Ca3 Ge3 Pd1 (Cmcm) by r2SCAN => bulk modulus B0 63 GPa
Ag1 Au1 S4 (P2/c) by r2SCAN => bulk modulus B0 43 GPa
As4 S1 Sc5 (Immm) by r2SCAN => bulk modulus B0 94 GPa
Mg6 O8 Ti1 (Fm-3m) by r2SCAN => bulk modulus B0 148 GPa
YPdAs (Pnma) by r2SCAN => bulk modulus B0 115 GPa
Zr2TiAs2 (P4/mbm) by r2SCAN => bulk modulus B0 134 GPa
Ge3 La2 Mn1 Rh4 (P-4m2) by r2SCAN => bulk modulus B0 134 GPa
Mg1 Mn3 Pd4 (Fmmm) by r2SCAN => bulk modulus B0 131 GPa
C14H10N2NiO4S4 (P-1) by r²SCAN+rVV10 => bulk modulus B0 24 GPa
Mn1 O8 Ti3 (P6₃mc) by r²SCAN+U => bulk modulus B0 150 GPa
Cl6 Hf1 Te4 (P-1) by r²SCAN+rVV10 => bulk modulus B0 18 GPa
Cu2 Hf3 Ir1 (P-3m1) by r2SCAN => bulk modulus B0 159 GPa
In2AsP (I-42d) by r²SCAN+rVV10 => bulk modulus B0 65 GPa
C₄H₈CdF₄MoN₂O₄ (P3₂21) by r²SCAN+rVV10 => bulk modulus B0 26 GPa
Ag9InAl2 (P4/mmm) by r2SCAN => bulk modulus B0 103 GPa
Hf2 Mg1 N6 Zr3 (C2/m) by r2SCAN => bulk modulus B0 250 GPa
Cr2 S3 Se1 (P3m1) by r²SCAN+rVV10 => bulk modulus B0 41 GPa
Al4 Cu1 Ga1 (I4₁/amd) by r2SCAN => bulk modulus B0 87 GPa
Bi1 Pt1 Y4 (P2₁/m) by r2SCAN => bulk modulus B0 58 GPa
Ga1 Hf1 Nb2 (Cmcm) by r2SCAN => bulk modulus B0 151 GPa
Nb1 Pt1 Ru1 Ta1 (Pmmm) by r2SCAN => bulk modulus B0 258 GPa
BaMg11Zn (C2/m) by r2SCAN => bulk modulus B0 36 GPa
GaCr4Te8 (F-43m) by r²SCAN+rVV10 => bulk modulus B0 43 GPa
Sc3Ru (Cmcm) by r2SCAN => bulk modulus B0 74 GPa
Mn2(PO4)Cl (Pna21) by r²SCAN+U => bulk modulus B0 78 GPa
Ag3 Ba2 In2 (Cmcm) by r2SCAN => bulk modulus B0 40 GPa
Cu6OF11 (P1) by r2SCAN => bulk modulus B0 100 GPa
B4 Mn3 Mo1 W2 (Amm2) by r2SCAN => bulk modulus B0 265 GPa
Au1 Cs1 Se3 (C2/c) by r²SCAN+rVV10 => bulk modulus B0 19 GPa
Ca3 La3 Pd4 (Amm2) by r2SCAN => bulk modulus B0 52 GPa
As2 Sc7 Te2 (Imm2) by r2SCAN => bulk modulus B0 79 GPa
Ni1 Pd6 Zn2 (Fmmm) by r2SCAN => bulk modulus B0 169 GPa